## InGaZnO₄ quenched into the amorphous state at 3 K ps⁻¹, Zn atom (bonded to 4 O; 3.34 Å from the defect) at an O vacancy holding two H (charge 0; as two H on metals; the missing O was bonded to 3 In and 1 Zn; nearest metals Zn at 1.9 Å, In at 2.2 Å, In at 2.2 Å, In at 2.3 Å and Ga at 3.1 Å)
LAK on r2SCAN geometries results
remark: such values missed their lab check; a learned potential made the glass
quadrupole coupling C_Q of ⁶⁷Zn: 16.1 MHz